Computed values

| Formula | Space group | Theory | Hole mass (in the ab plane) [m_e] | Hole mass (along c) [m_e] |
|---|---|---|---|---|
| Cs2HfI5Cl | I4mm | r2SCAN+rVV10 | 1.4 | 0.80 |